DFT results

| formula | theory | nearest Rh neighbor distance at the minimum-energy binding site [Å] | h$_{ad}$ at the global-minimum site (zero at the clean surface's outermost atom) [Å] | atoms-in-molecules (AIM) charge at the lowest-energy site [e] | magnitude of the adatom's Hirshfeld magnetic moment (spin only) at the lowest-energy site [μB] | relative energy of the hcp site with respect to the fcc site [eV] |
|---|---|---|---|---|---|---|
| Al/Rh(111) (single adatom, 3% biaxial tensile strain) | DFT-PBEsol | 2.39 | 1.70 | 1.25 | 0.00 | -0.150 |